| Compound | Space group | System | Functional | Remark | Result |
|---|---|---|---|---|---|
| rock salt PbPo | - | conduction electrons | r²SCAN + spin-orbit coupling | The undoped crystal's own electrons and holes change the coefficient by 10 μV/K or more up to 10²⁰ per cm³ at 300 K, up to 10²⁰ at 600 K and up to 10²⁰ at 900 K, and the second set's often at heavier doping and lower temperature too. Those values, of which some even have their sign reversed, hang on the overlap, and on giving electrons and holes the same relaxation time. r2SCAN can close a real gap. HSE06 gives these bands no gap | Seebeck coefficient at 600 K (doping 1e+18 per cm³) 50 μV/K; Seebeck coefficient at 600 K (doping 1e+19 per cm³) 39 μV/K; Seebeck coefficient at 600 K (doping 1e+20 per cm³) -61 μV/K; Seebeck coefficient at 600 K (doping 1e+21 per cm³) -56 μV/K |
| Eu7Cl2F12 | P-6 | - | HSE06 hybrid DFT | - | electronic permittivity 2.79; refractive index 1.67; birefringence 0.009; reflectance below the gap 0.063; electronic polarisability 30.0 Å³ per formula unit |
| Sn2In2CuAgS8 | Imm2 | - | r2SCAN meta-GGA | signs depend on the cell's orientation | second-harmonic coefficient (d32) -34.6 pm/V; second-harmonic coefficient (d33) 27.6 pm/V; second-harmonic coefficient (d31) 17.7 pm/V |
| CuBSeS | Cc | at 300 K | r2SCAN meta-GGA | - | lattice thermal conductivity 8.0 W/(m K); isotopically pure lattice thermal conductivity 8.1 W/(m K); lattice thermal conductivity in 100 nm grains 3.6 W/(m K); lattice thermal diffusivity 3.6 mm²/s; isochoric heat capacity 2.20 MJ/(m³ K); heat capacity weighted anharmonic linewidth percent of frequency 1.6 |
| ZrPb3F10 | Cmcm | - | r2SCAN meta-GGA | - | nearest neighbours (Zr–F) 2.05 Å; nearest neighbours (Pb–F) 2.52 Å |
| Sc2Te3 | C2/m | conduction electrons | r²SCAN + spin-orbit coupling | The undoped crystal's own electrons and holes change the coefficient by 10 μV/K or more up to 10²⁰ per cm³ at 300 K, up to 10²⁰ at 600 K and up to 10²⁰ at 900 K, and the second set's often at heavier doping and lower temperature too. Those values hang on the overlap, and on giving electrons and holes the same relaxation time. r2SCAN can close a real gap. HSE06 gives these bands a gap of 0.22 eV | Seebeck coefficient at 300 K (doping 1e+18 per cm³) -22 μV/K; Seebeck coefficient at 300 K (doping 1e+19 per cm³) -51 μV/K; Seebeck coefficient at 300 K (doping 1e+20 per cm³) -113 μV/K; Seebeck coefficient at 300 K (doping 1e+21 per cm³) -30 μV/K |
| ZrAl3-type InPd3 | I4/mmm | 600 K | r2SCAN meta-GGA | metallic, and in good metals electrons carry most of the heat; by r2SCAN, their part is 85 W/(m K) at 300 K; the lattice part leaves out scattering by electrons, so may be too high | lattice thermal conductivity (a) 2.5 W/(m K); lattice thermal conductivity (b) 2.5 W/(m K); lattice thermal conductivity (c) 3.0 W/(m K) |
| HfNBr | Pmmn | at 600 K | r²SCAN+rVV10 | - | median speed (heat carriers along the best direction) 2.1 km/s; median lifetime (heat carriers along the best direction) 3.9 ps |
| AuSeO3 | P-1 | 300 K | r²SCAN+rVV10 | - | median speed (heat carriers along the worst direction) 0.86 km/s; median lifetime (heat carriers along the worst direction) 8.7 ps |
| Cs2ZrI6O18 | R-3 | I 3d XPS peak, reference: PbI2, in space group 164 | r2SCAN meta-GGA | - | binding energy from the valence band top 621.89 eV; binding energy shift 4.19 eV; initial state part of the shift 3.38 eV; screening part of the shift 0.81 eV |
| Zr3Zn3C | Fd-3m | - | r2SCAN meta-GGA | - | superconducting temperature at other mu star (0.10) 6.3 K; superconducting temperature at other mu star (0.16) 3.1 K |
| La2Si3O9 | P63/m | conduction electrons | r²SCAN + spin-orbit coupling | - | Seebeck coefficient at 900 K (doping 1e+18 per cm³) -763 μV/K; Seebeck coefficient at 900 K (doping 1e+19 per cm³) -564 μV/K; Seebeck coefficient at 900 K (doping 1e+20 per cm³) -366 μV/K; Seebeck coefficient at 900 K (doping 1e+21 per cm³) -165 μV/K |
| CrBaO4 | P21/c | - | r2SCAN meta-GGA | - | static dielectric constant 9 |
| IrSbP | P21/c | - | r2SCAN meta-GGA | - | strongest infrared line 324 cm-1; strongest infrared line's intensity 250 km/mol; total infrared intensity 1285 km/mol; highest polar longitudinal frequency 429 cm-1 |
| MoSBr | F-43m | - | r²SCAN + spin-orbit coupling | The undoped crystal's own electrons and holes change the coefficient by 10 μV/K or more up to 10¹⁸ per cm³ at 600 K and up to 10²⁰ at 900 K, and the second set's often at heavier doping and lower temperature too. Those values, of which some even have their sign reversed, hang on the gap, and on giving electrons and holes the same relaxation time. r2SCAN usually makes a gap too narrow. HSE06 gives these bands a gap of 1.72 eV; The holes are so heavy that they may hop rather than move in bands, which the calculation assumes | undoped Seebeck coefficient with scattering by density of states (600 K) -869 μV/K; undoped Seebeck coefficient with scattering by density of states (900 K) -587 μV/K |
| ordered GeTe0.75Se0.25 | R3m | - | r2SCAN meta-GGA | - | band gap's slope at 300 K (by vibrations at a fixed lattice) -0.09 meV/K; band gap's zero point shift (by vibrations at a fixed lattice) -16 meV; band gap's shift at 300 K (by vibrations at a fixed lattice) -36 meV |